Computed values

* CHf2N4Zr3 (Cm, No. 8), neutral N vacancy (site 2 of 4), 30-atom supercell: r2SCAN meta-GGA density of states N(E) averaged over approximately E_F ± 0.4 eV 0.286 states/eV per atom
* NbSi6TaW (P2, No. 3): r2SCAN meta-GGA density of states N(E) averaged over approximately E_F ± 0.4 eV 0.278 states/eV per atom
* CSi3 (Imm2, No. 44): DFT (PBEsol) density of states N(E) averaged over approximately E_F ± 0.4 eV 0.154 states/eV per atom
* AgAl (R-3m, No. 166), neutral Al vacancy, 32-atom supercell: DFT-LDA density of states N(E) averaged over approximately E_F ± 0.4 eV 0.354 states/eV per atom